Computed values

Task: estimate the PET-OMat-S (machine-learned potential) result for B2 YMg.
Answer: VRH shear modulus G 21.87 GPa, Young's modulus (Voigt–Reuss–Hill average) 55.45 GPa, second-order elastic constant C11 51.40 GPa, second-order elastic constant C12 34.00 GPa, second-order elastic constant C44 39.80 GPa and Poisson's ratio from the Hill-averaged bulk and shear moduli 0.268
When YMg (Pm-3m) is measured, the shear modulus is 26.8 GPa (Voigt average from measured stiffnesses), the C11 is 53.3 GPa, the C12 is 36.4 GPa and the C44 is 39 GPa.

Q: What does PET-OMat-S (machine-learned potential) give for PtNi3CuAl3 (P4mm)?
A: The VRH shear modulus G is 58.87 GPa, the Young's modulus (Voigt–Reuss–Hill average) is 157.9 GPa, the second-order elastic constant C11 is 205.1 GPa, the second-order elastic constant C12 is 138.8 GPa, the second-order elastic constant C13 is 154.3 GPa and the second-order elastic constant C33 is 187.2 GPa.